Calculated properties

Si$_2$H$_6$ adsorbed on Si-precovered Ru(0001) with 11.8 Si atoms per nm², 1.02 nm² of surface per periodic cell; rev-vdW-DF2 (remark: this method missed its lab check on clean surfaces; the layer has a lower arrangement that the search missed); adsorption energy (negative if bound) -0.38 eV
a-InGaZnO$_4$ cooled at a rate of 270 × 10¹² K/s, Zn atom (bonded to 3 O and 1 H; to 4 O without the defect; 1.78 Å from the defect) at an O vacancy holding two H (charge 0; as two H on metals; the missing O was bonded to 1 In, 1 Ga and 2 Zn; nearest metals Ga at 1.8 Å, Zn at 2.0 Å, In at 2.2 Å, Zn at 2.3 Å and In at 3.6 Å); LAK on r2SCAN geometries (remark: such values missed their lab check; a learned potential made the glass); quadrupole coupling C_Q of ⁶⁷Zn 20.5 MHz
wurtzite Al0.67Sc0.33N with O on 12.5% of the anion sites and compensating vacancies on 4.17% of the cation sites, stress-free, one quasi-random Al30Sc16N42O6 cell; DFT-PBEsol (remark: the same calculation in r2SCAN+rVV10 missed its lab check); electromechanical coupling kt² 24.5 %
reaction Ti(CH3CH(CH2)CH3)F3* + H* → TiF3* + CH3CH(CH3)CH3* on Al-terminated γ-TiAl(110); harmonic transition-state theory on RPBE//rev-vdW-DF2 (remark: may include the slab's own magnetism; a much lower path may exist); log10 of the backward rate constant in s⁻¹ (300 °C, per site at unit coverages) 3.1
gas-phase dissociation RuCp(CO) → Ru(CO) + Cp; PBE0-D3(BJ)//ωB97X-D3(BJ) (remark: not checked against measurements); bond dissociation energy at 0 K 3.48 eV
amorphous In-Ga-Zn oxide (In:Ga:Zn = 5:1:3), O atom (bonded to 2 In and 1 Ga; 2.47 Å from the defect) at an O vacancy (charge +2; the missing O was bonded to 4 In; nearest metals In at 2.1 Å, In at 2.4 Å, In at 2.5 Å, In at 2.6 Å and Zn at 3.7 Å); DFT-r2SCAN (remark: not checked against measurements; a learned potential made the glass; without the cell's charged background, about 0.2 eV higher per unit of positive charge; with the core hole its sign may differ); initial-state O 1s binding-energy shift (relative to its element's mean in the defect-free film) 0.60 eV; initial-state O 1s binding-energy shift (relative to the same atom without the defect) 0.72 eV
CH adspecies on the Si-terminated (011) surface of IrSi (cell axes b < a < c); rev-vdW-DF2; shortest bond from adsorbate C to surface Si 1.82 Å; shortest bond from adsorbate C to surface Ir 2.07 Å; C-H bond length within the adsorbate 1.09 Å
amorphous In-Ga-Zn oxide (In:Ga:Zn = 3:1:2), O atom (neighbours Zn at 2.07 Å (which has 4 O), In at 2.15 Å (5 O), In at 2.20 Å (5 O), In at 2.25 Å (5 O); 3.34 Å from the defect) at an O vacancy (charge +2; the missing O was bonded to 3 In and 1 Zn; nearest metals Zn at 1.9 Å, In at 1.9 Å, In at 2.6 Å, In at 2.9 Å and In at 3.0 Å), 1 eV broadening, energy scale calibrated to ZnO's measured peak; r2SCAN with a full core hole (remark: such values missed their lab check; a learned potential made the glass); onset of the O K-edge absorption (where the cross-section reaches 0.25 Mb) 531.75 eV; centroid of the O K-edge absorption (over 528 to 548 eV) 538.16 eV; peak energy of the O K-edge absorption (1st of 3 peaks) 533.3 eV; peak energy of the O K-edge absorption (2nd of 3 peaks) 536.7 eV; peak energy of the O K-edge absorption (3rd of 3 peaks) 540.7 eV
gas-phase dissociation Hf(OiPr)4 → Hf(OiPr)3 + OiPr; ωB97M-V//ωB97X-D3(BJ) (remark: not checked against measurements); bond dissociation energy at 0 K 5.22 eV
AlF adsorbed on the Al/Rh termination of RhAl(110); optB88-vdW//rev-vdW-DF2 (remark: the same calculation in rev-vdW-DF2 missed its lab check on binding energies); harmonic free energy of adsorption at 10 Pa (200 °C) -1.65 eV; harmonic free energy of adsorption at 10 Pa (300 °C) -1.41 eV; harmonic free energy of adsorption at 10 Pa (400 °C) -1.18 eV
monoclinic HfO$_2$, S$_{\mathrm{O}}$, 3-fold coordinated O site, q = 0, S off-center after relaxation, defect density 1e20 cm⁻³, orientational average; r2SCAN + T-matrix and Boltzmann transport (remark: this method missed its lab check; the host's anharmonic force constants fit less well than usual); lattice thermal conductivity at 300 K (free paths limited by boundaries to 20 nm) 4.72 W/(m K); lattice thermal conductivity at 300 K (free paths limited by boundaries to 100 nm) 7.10 W/(m K); lattice thermal conductivity at 300 K (free paths limited by boundaries to 1000 nm) 9.82 W/(m K)
β-Si3N4 in P63/m, Y on Si's site, net spin 2 μB at charge +1 and 1 μB at charge 0; r2SCAN + one-dimensional multiphonon theory with HSE06 coupling (remark: it has rearranged away from the named sites; one charge would lose its carrier to a band; such values missed their lab check badly, and real capture can be far faster); direct multiphonon capture cross-section at 300 K (hole capture at charge 0) 3.2e-19 cm²
(0001) face of 4H-SiC with each surface silicon capped by a single hydrogen atom, gain peak (mostly the antisymmetric deformation of CH3 bonded to Si) in the infrared difference spectrum (after less before, reacting groups only, field normal to the surface, 20 cm-1 line width) of the step Si-H* + SiMe3(NMe2) → Si-SiMe3* + HNMe2, cell covering 1.0 square nanometres; r2SCAN+rVV10 (remark: the product may have lower forms); harmonic wavenumber 1463 cm-1
Σ7 (321)[-111] symmetric tilt grain boundary in bcc Mo, pulled along its normal at 0 K with the lateral lattice held, 30-site bicrystal 2.7 Å across at its narrowest with boundaries 13 Å apart; DFT-r2SCAN (remark: not checked against measurements); change in the ideal tensile strength from the perfect crystal's (that being pulled the same way in its smallest cell) -44.9 %
amorphous In-Zn-O with In:Zn = 5:1, O atom (bonded to 3 In; 2.86 Å from the defect) at an O vacancy (charge 0; the missing O was bonded to 1 In and 2 Zn; nearest metals In at 1.7 Å, Zn at 1.7 Å, Zn at 2.6 Å, In at 3.5 Å and In at 3.6 Å); DFT-r2SCAN (remark: such values missed their lab check; a learned potential made the glass); quadrupole coupling C_Q of ¹⁷O 5.14 MHz; field-gradient asymmetry η 0.32
clean Si(001) 2×1, reaction H2O(g) → OH* + H* (dissociative adsorption; OH goes to the Si atom and H to the Ge atom) at the two atoms of one dimer (bare Si and bare Ge), cell cross-section 2.36 nm² parallel to the surface; transition-state theory on r2SCAN+rVV10 (remark: this method missed its lab check on barriers); log10 of the rate constant of crossing the barrier in s⁻¹ (from the adsorbed state, 1000 °C) 11.0
ZnO(0001) (wurtzite, hydroxylated, 5.6 bridging OH/nm²), surface Zn atom (bonded to 3 O, and to Cl of the adsorbate; 1.3 Å below the adsorbate-free surface's top heavy atom) beside reacted SiCl4 (split into Cl3Si (on O) and Cl (on Zn)), adsorbed at a surface density of 0.92 × 10¹⁴ per cm²; HSE06 ΔSCF on r2SCAN+rVV10 geometries (remark: its lab check passed, but had no case like this; the slab has an unscreened polarization field; the slab's own field lowers the top's lines by roughly 0.2 eV against the substrate's; its calibration, in a metal, may not carry over; other products may be lower); core-level Zn 2p3/2 binding energy (from the vacuum level of the adsorbate-free surface, calibrated to one measured line) 1024.14 eV
Rh in Fm$\bar{3}$m, freestanding 1.76 nm thick membrane with (111) surface orientation, made, 8 atomic planes, ordered array of 8 F adatoms per nm² on the upper surface, at 300 K, current flow in the [10$\bar{1}$] direction; DFT-r2SCAN (remark: not checked against measurements); ballistic conductance per width (Fermi level shifted by -0.2 eV) 37.3 G₀/nm; ballistic conductance per width (Fermi level shifted by -0.1 eV) 36.2 G₀/nm; ballistic conductance per width (Fermi level shifted by +0.1 eV) 32.8 G₀/nm; ballistic conductance per width (Fermi level shifted by +0.2 eV) 32.7 G₀/nm
interstitial Cl in amorphous In-Ga oxide (In:Ga = 1:2), at a site where it rests at charge -1 as a chloride ion, with Cl bonded to Ga at 2.50 Å, In at 2.85 Å, In at 2.87 Å, Fermi level at the conduction band minimum, against ½Cl2; DFT-HSE06 (remark: a learned potential made the glass; not checked against measurements; one site in one model); formation energy (charge -1) -0.21 eV
reaction [WO$_2$(OH)$_2$(H$_2$O)$_2$] + C$_2$H$_5$NO$_2$ ⇌ [WO$_2$(C$_2$H$_4$NO$_2$)(OH)(H$_2$O)] + 2 H$_2$O in aqueous solution, ligand, in any protonation state: glycinate; ωB97M-V/C-PCM//B3LYP-D4 with no outer waters (remark: not checked against measurements, and ωB97M-V/SMD's mean absolute error on binding constants is 8.1 log units); log10 of the equilibrium constant at 25 °C 7.2
gas-phase reaction Bi(OtBu)3 + H2O → Bi(OH)(OtBu)2 + tBuOH; r2SCAN-D4//PBE0-D3(BJ) (remark: not checked against measurements; the barrier from the reactants' complex may be much higher); activation enthalpy at 298 K (one step, from separated reactants) 6.2 kJ/mol
Si$_{32}$P$_4$O$_{74}$ supercell representing PSG with Si/P = 8, reaction P-O + H2 → P-H + H-O of one molecule with one P-O bond, one site selected for a low-lying product, d(P–O) = 1.58 Å, ∠P–O–Si = 147°, attacked P with 4 O neighbors, leaving O with 1 P and 1 Si; PBE0-D3(BJ) on r2SCAN+rVV10 geometries (remark: not checked against measurements; the glass is a bond-switching model); energy of the molecule beside the bond before it reacts (relative to the free gas and the empty glass) -0.06 eV
gaseous [AlCl2(OMe)]2; PBE0-D3(BJ); dipole moment 0.00 D; HOMO energy -9.00 eV; computed HOMO-LUMO gap 8.25 eV; zero-point energy 248.1 kJ/mol; standard entropy at 298 K 514 J/(mol K); harmonic wavenumber of the strongest infrared band 670 cm-1
anatase (TiO$_2$), Va$_{\mathrm{Ti}}$, lowest-energy configuration for each charge state; DFT-HSE06 (remark: a doubtful state; the supercell may bias an open shell's anisotropy; not checked against measurements); lowest principal value of the elastic dipole (positive if it expands the crystal) (charge 0) 8.0 eV; middle principal value of the elastic dipole (positive if it expands the crystal) (charge 0) 10.4 eV; highest principal value of the elastic dipole (positive if it expands the crystal) (charge 0) 11.9 eV
5-layer stack of WSe2 in AbA BcB AbA BcB CbC stacking, site order: bottom to top, uppercase = anion; DFT (LDA) (remark: not checked against measurements; the LDA lacks long-range dispersion); interlayer binding energy (per interface) 12.69 meV/Å²
gas-phase reaction GeH3(OMe) → GeH3 + OMe; r2SCAN-D4//PBE0-D3(BJ) (remark: not checked against measurements); bond dissociation enthalpy at 298 K 334.5 kJ/mol
a-SiO$_2$ slab with 4.1 surface OH per nm², reaction O-[C6H15Si]* + HfCl4 → O-HfCl3* + [C6H15Si]Cl at a full inhibitor layer of butyl(dimethylamino)dimethylsilane (bound by SiMe2(nBu)(NMe2) + H* → SiC6H15* + C2H7N; 2.1 per nm²), A = 1.45 nm², P = 10 Pa; transition-state theory on r2SCAN+rVV10 (remark: not checked against measurements; one patch of a glass that a learned potential made; the slab has a lower form; with estimated vibrations); log10 of the net rate per site in s⁻¹, ignoring competing reactions (150 °C) -15.3; log10 of the net rate per site in s⁻¹, ignoring competing reactions (250 °C) -12.5; log10 of the net rate per site in s⁻¹, ignoring competing reactions (350 °C) -10.5
gas-phase oxidative-addition reaction [Rh(acac)(CO)] + SiH$_2$Cl$_2$ → [Rh(SiH$_2$Cl)(acac)Cl(CO)], acac: acetylacetonate; PW6B95-D3(BJ)//ωB97X-D3(BJ) (remark: the same calculation in ωB97M-V missed its lab check on transition metals' reaction enthalpies); reaction enthalpy at 298 K -116.7 kJ/mol
the gas-phase reaction Ru(EtCp)(dmpd) + H2 → Ru(EtCp)H + Hdmpd, dmpd: 2,4-dimethylpentadienyl; transition-state theory on r2SCAN-D4//PBE0-D3(BJ) (remark: not checked against measurements; the saddle lies below the separated products; oxidative addition wasn't searched); log10 of the rate per molecule in s⁻¹ under 100 Pa of the co-reactant (200 °C) -18.3; log10 of the rate per molecule in s⁻¹ under 100 Pa of the co-reactant (300 °C) -13.0; log10 of the rate per molecule in s⁻¹ under 100 Pa of the co-reactant (400 °C) -9.3
GaP in F$\bar{4}$3m, tin on a gallium site at an antiphase domain boundary lying on (110), after a lateral shift from the ideal structure, charge state +1; r2SCAN (VASP) (remark: not checked against measurements); segregation energy (on the site nearest the fault plane, negative if bound) -0.325 eV
gaseous Ru(C4H6), name: (butadiene)ruthenium; ωB97M-V//ωB97X-D3(BJ); electronic energy of the triplet relative to the singlet 0.44 eV
the reaction AlH2(acac)* → AlH(acac)* + H* on Al/Ir-terminated IrAl(110), acac: acetylacetonate; RPBE//rev-vdW-DF2; energy of the transition state relative to the gas-phase reactant -2.62 eV